Calculated properties

| Crystal | Symmetry | Case | Theory | Remark | Result |
|---|---|---|---|---|---|
| NiAuIn | Imma, no. 74 | - | HISS+SOC | without LO-TO splitting | highest zone-center phonon 254 cm-1 |
| La3In2 | Immm | -3.6% biaxial strain in the (010) plane, other dimensions held | r2SCAN+SOC | - | calculated band gap 0.00 eV |
| Ru₂Pt | Immm, no. 71 | - | r²SCAN | - | resistivity at 300 K 9.7 μΩ cm |
| ordered Sr₀.₅Ca₀.₅S | R-3m, no. 166 | +3% biaxial strain in the (10-10) plane | GGA-PBEsol | - | energy relative to the unstrained cell 14.42 meV/atom; mean in-plane stress, positive in tension 3.054 GPa |
| omega-phase Ti | - | - | HSE | - | density of states within about 0.2 eV of the Fermi level 0.421 states/eV per atom; mean Fermi velocity 2.190 10⁵ m/s |
| WS2 | R-3m | - | GFN1-xTB (tight binding) | - | density of states within about 0.2 eV of the Fermi level 0.361 states/eV per atom; mean Fermi velocity 4.509 10⁵ m/s |
| NaGeSb | P3m1, no. 156 | - | HSE12 | - | calculated smallest direct gap 1.130 eV |
| ordered Sc₀.₇₅Al₀.₂₅N | I4/mmm, no. 139 | +1% biaxial strain in the (001) plane | mBEEF | - | energy relative to the unstrained cell 2.842 meV/atom; mean in-plane stress, positive in tension 3.926 GPa |
| Zn₃AsI₃ | Pm, no. 6 | - | PET-OMAD-S (machine-learned potential) | without LO-TO splitting | highest zone-center phonon 286 cm-1 |
| InAg₂Bi | Pmmn, no. 59 | - | BEEF-vdW | doubtful: it relaxed to a cell whose proportions differ from the given one's by over 8% | formation energy 0.07 eV/atom |
| PtAl₄Si | R-3m, no. 166 | - | GGA-PBEsol | - | elastic constant C33 182.0 GPa; elastic constant C44 49.60 GPa; Drude plasma energy (mean over directions) 6.025 eV; Drude plasma energy (in the basal plane) 6.800 eV; Drude plasma energy (along c) 4.055 eV; resistivity times mean free path, ρλ (mean over directions) 12.40 10⁻¹⁶ Ω m² |
| TlAlO₂ | P6₃/mmc, no. 194 | - | LAK | - | calculated band gap 0.00 eV |
| BiCuSeO | P4/nmm, no. 129 | at 3 GPa | GGA-PBEsol | - | volume 16.4 Å³/atom |
| LaYPdGa | Amm2 | - | GGA-PBEsol | - | resistivity at 300 K 84.3 μΩ cm |
| In₂MnZnF₆ | Fm-3m, no. 225 | -2% biaxial strain in the (110) plane | r²SCAN | - | volume 14.3 Å³/atom |
| MgCd2O3 | P-3m1 | -0.75% biaxial strain in the (0001) plane | r²SCAN | - | energy relative to the unstrained cell 1.201 meV/atom; mean in-plane stress, positive in tension -1.962 GPa |